{"formula": "ZrNbZn4", "sg": "F-43m", "xc": "r2SCAN", "smallest zinc–zinc separation d_min [Å]": 2.54, "closest Nb–Zn contact distance [Å]": 2.99, "closest Zr–Zn contact distance [Å]": 2.99}
{"formula": "Au₂PtLa", "sg": "C2/c", "xc": "r2SCAN", "smallest gold–gold separation d_min [Å]": 2.72, "smallest platinum–platinum separation d_min [Å]": 2.74, "closest La–Pt contact distance [Å]": 3.10}